* Ag3PSe4 (Pmn21): r2SCAN calculated widest band gap in the vicinity of the Fermi level 0.844 eV, calculated highest occupied to lowest unoccupied eigenvalue gap 0.844 eV